Calculated properties

transition-state theory on optB88-vdW//r2SCAN+rVV10 gives the reaction O-H* + Mo(MeCp)(CO)2(NO) → O-Mo(CO)2(NO)* + MeCpH (Mo(MeCp)(CO)2(NO) = dicarbonyl(methylcyclopentadienyl)(nitrosyl)molybdenum) at a full inhibitor layer of aniline (bound by aniline + OH* → C6H6N* + H2O; 4.5 per nm²) on OH-terminated amorphous Al2O3 (7.2 OH nm⁻²) (at a gas pressure of 10 Pa, in a 1.11 nm² simulation cell) (remark: not checked against measurements; from a constrained structure, not a true saddle; one patch of a glass that a learned potential made; the slab has a lower form; with estimated vibrations) a log10(k/s⁻¹) from the adsorbed state at 250 °C of -61.7. transition-state theory on rev-vdW-DF2//r2SCAN+rVV10 gives the reaction MoO2Cl2 → MoOCl2* + O* at a full inhibitor layer of acetic acid (bound by AcOH → C2H3O2* + ½ H2; 7.6 per nm²) on clean Ru(0001) (at a gas pressure of 10 Pa, in a 1.57 nm² simulation cell) (remark: not checked against measurements; the adsorbed precursor is ionized, so this holds only at about one per cell; the inhibitors move aside, over an unknown barrier; with estimated vibrations) a log10(k/s⁻¹) from the adsorbed state at 400 °C of -8.9. transition-state theory on rev-vdW-DF2//r2SCAN+rVV10 predicts that the reaction Mo(C6H6)(C6H6·H)* + H2 → MoH(C6H6)* + C6H6·H2 on amorphous SiO2 with 4.1 OH per nm², carrying the product of O-H* + Mo(C6H6)2 → O-Mo(C6H6)(C6H6·H)* (at a gas pressure of 10 Pa, in a 1.45 nm² simulation cell) (remark: not checked against measurements; a lower path may exist; one patch of a glass that a learned potential made; the precursor's own reaction is doubtful; the saddle covers only part of the step; the slab has a lower form) has a log10(k/s⁻¹) from the adsorbed state at 250 °C of 1.9. transition-state theory on rev-vdW-DF2//r2SCAN+rVV10 predicts that the reaction Ru(tmm)(CO)3 → Ru(tmm)(CO)2* + CO (Ru(tmm)(CO)3 = tricarbonyl(trimethylenemethane)ruthenium) at a full inhibitor layer of butylphosphonic acid (bound by BuPO3H2 + OH* → PC4H10O3* + H2O; 3.3 per nm²) on OH-terminated amorphous HfO2 (6.7 OH nm⁻²) (at a gas pressure of 10 Pa, in a 1.19 nm² simulation cell) (remark: not checked against measurements; a higher saddle may lie on the way; an unconfirmed saddle; an upper limit; one patch of a glass that a learned potential made; with estimated vibrations) has a log10(k/s⁻¹) from the adsorbed state at 250 °C of -19.0.